DFT results

Crystal  Space group  Case  Method  Remark  Result
hydroxylated wurtzite ZnO(0001) (5.6 bridging OH/nm²)  -  O atom (in C2H5O3Zn; bonded to 2 O) of the adsorbed product of the step O-ZnEt* + O3 → O-Zn(OOOEt)* (earlier: ZnEt2 binds at O-H and loses Et as C2H6), coverage 0.92 per nm²  PBEsol ΔSCF on r2SCAN+rVV10 geometries  its lab check passed, but had no case like this; the slab has an unscreened polarization field; the slab's own field lowers the top's lines by roughly 0.2 eV against the substrate's; the product may have lower forms; less sure, as electrons probably drifted into a level that the hole pulls down  EB(O 1s) (adsorbate-free surface E_vac = 0, calibrated to one experimental line) 537.34 eV; O 1s core-level shift with respect to the substrate line 3.81 eV
interstitial oxygen in amorphous indium gallium zinc oxide (In:Ga:Zn = 3:2:1)  -  at a site where it rests at charge 0 as a peroxide ion, with O bonded to In at 2.35 Å, In at 2.38 Å, In at 2.44 Å, and O bonded to In at 2.13 Å, In at 2.17 Å, In at 2.43 Å  r2SCAN meta-GGA  a learned potential made the glass; not checked against measurements, and a related check on crystals missed; the RPA puts such levels lower in energy; one site in one model  (−2/0) charge transition level below the CBM 0.81 eV
polar orthorhombic hafnia  Pca2_1, orthorhombic  hafnium–oxygen divacancy (V_{Hf}–V_{O}), charge -1, spin 1/2, on the O site with 3 Hf at a mean 2.10 Å, about C1 symmetry, nucleus: O with 3 Hf at 2.03 to 2.14 Å, 2.72 Å from the atom with the most spin  HSE06 hybrid DFT  this charge is never the stable one; the electron may be partly the host's own  smallest-magnitude principal value of the ¹⁷O hyperfine tensor -0.73 MHz; oxygen-17 hyperfine interaction tensor eigenvalue with the middle absolute value -1.14 MHz; oxygen-17 hyperfine interaction tensor eigenvalue farthest from zero -9.60 MHz; core correction A1c to the ¹⁷O Fermi-contact hyperfine coupling 2.21 MHz
Mo (110), bare  -  reaction [O]* + Ru(tmm)(CO)3 → [O]Ru(tmm)(CO)2* + CO (Ru(tmm)(CO)3 = tricarbonyl(trimethylenemethane)ruthenium) at a full inhibitor layer of acetic acid (bound by AcOH → C2H3O* + O* + ½ H2; 3.9 per nm²), 1.54 nm² cell  r2SCAN+rVV10  not checked against measurements  energy of the adsorbed products relative to the separated reactants -0.05 eV
GaN(0001), with three F for every four top Ga atoms  -  reaction Ga* + F* + Al(CH3)3(g) → Ga(CH3)* + AlF(CH3)2(g) at a top Ga atom (originally bonded to 3 N and 3 F), 1.40 nm² cell  HSE06-D3(BJ)//r2SCAN+rVV10  not checked against measurements; the polar slab has an unscreened field  ligand uptake energy (negative = exothermic) -1.36 eV
the gas-phase dissociative electron attachment e⁻ + CH2FCH2 → C2H4 + F⁻  -  parent molecule: 2-fluoroethyl radical  r2SCAN-D4//ωB97X-D3(BJ)  not checked against measurements  reaction threshold energy from thermochemistry at 0 K -1.03 eV
amorphous 1:3:2 indium-gallium-zinc oxide  -  random atom, defect-free  HSE06 ΔSCF on r2SCAN geometries  not checked against measurements; a learned potential made the glass  ΔEB(O 1s) relative to the O average in the defect-free film (mean of the 4 sites coordinated to 1 In, 1 Ga and 1 Zn) -0.37 eV; mean Zn 2p core-level binding-energy shift over 12 sites (relative to the Zn mean in the defect-free film) -0.10 eV; ΔBE(Zn 2p) relative to the Zn mean in the defect-free film (min of 12 sites) -0.47 eV; ΔBE(Zn 2p) relative to the Zn mean in the defect-free film (max of 12 sites) 0.36 eV; Zn 2p XPS BE shift variability between sites (1 SD, n = 12) 0.22 eV; mean Zn 2p core-level binding-energy shift over the 5 sites bonded to 4 O (relative to the Zn mean in the defect-free film) -0.15 eV
β-Si3N4  P63/m  interstitial H next to interstitial H, charge -1, spin 1/2, about Cs symmetry, nucleus: N with 3 Si at 1.71 to 1.75 Å, 1.75 Å from the atom with the most spin, mean of 2 alike, the higher in isotropic coupling's size of 2 such  HSE06 hybrid DFT  this charge is never the stable one  p-orbital spin population in the atom's PAW sphere 0.015 electrons
the reactant complex of the gas-phase reaction HfCpCl3 + Si(NH2)4 → Hf(NHSi(NH2)3)Cl3 + CpH  -  singlet; second reactant: a molecular model of an amino group; surface modeled: silicon nitride  ωB97X-D3(BJ)  -  H–C separation for the bond created by the reaction 3.06 Å; MBO(H–C) for the bond formed during the reaction 0.00
Rh  Fm-3m  jump of one solute Al atom into a neighboring Rh vacancy, 2.69 Å jump with fractional vector 0, 0.5, 0.5  DFT (PBEsol)  not checked against measurements  saddle-point energy relative to the initial state 0.73 eV
the gas-phase reaction BH2F → BHF + H  -  -  CCSD(T)//PBE0-D3(BJ)  not checked against measurements  BDE_298 438.0 kJ/mol
NiAl  Pm-3m  free-standing 0.91 nm diameter [100] nanowire, 16 atoms per repeat, as Al8Ni8, 300 K, current along the wire  RPBE on rescaled r2SCAN geometries  not checked against measurements; functionals differ widely on its moments  conductance in the ballistic limit (Fermi energy shifted by -0.2 eV) 9.59 G₀; conductance in the ballistic limit (Fermi energy shifted by -0.1 eV) 10.5 G₀; conductance in the ballistic limit (Fermi energy shifted by +0.1 eV) 9.35 G₀; conductance in the ballistic limit (Fermi energy shifted by +0.2 eV) 8.06 G₀
ordered Si0.5Ge0.5  F-43m, cubic  Si primary knock-on atom (PKA), bonded to 4 Ge, 144-atom cell at 0 K, kicked along [1 1 0.17], 28° from pointing at a bonded neighbour, on a line that passes 0.5 Å from the Si atom 3.9 Å ahead, one trajectory after a recoil of 22.6 eV  r2SCAN molecular dynamics  -  E_pot(t = 415.27 fs) − E_pot(perfect crystal) 12.54 eV; E_pot(t = 622.54 fs) − E_pot(perfect crystal) 9.21 eV; E_pot(t = 931.57 fs) − E_pot(perfect crystal) 8.76 eV
cadmium-doped wurtzite ZnO (25% of cation sites)  -  (0001) film at +3% biaxial strain, one quasi-random Zn36Cd12O48 cell, single domain  DFT-LDA  not checked against measurements; the gap is narrow, which makes responses unsure  elastic constant C11 191 GPa; elastic constant C12 118 GPa; elastic constant C13 108 GPa; elastic constant C33 142 GPa; elastic constant C44 36 GPa
gaseous RhMeF  -  name: fluoro(methyl)rhodium  PBE0-D3(BJ)//ωB97X-D3(BJ)  not checked against measurements  vertical IP 8.97 eV; adiabatic ionization potential 8.82 eV; vertical EA 1.29 eV; adiabatic electron affinity 1.95 eV; vertical detachment energy (VDE) of the anion 2.27 eV
amorphous SiO2 slab bearing 4.1 OH per square nanometer of surface  -  band of the antisymmetric Si-O stretch of O bonded to two Si (the higher in wavenumber of 2 such; one mode per cell) at the reacting site after the step O-H* + O-SiCl3* → (O)2SiCl2* + HCl (earlier: SiCl4 binds at O-H and loses Cl as HCl), 1.5 nm² cell  DFT (PBEsol)  such values missed their lab check in r2SCAN+rVV10; one small patch, and a learned potential made the glass; the product may have lower forms  harmonic frequency ω 1022 cm⁻¹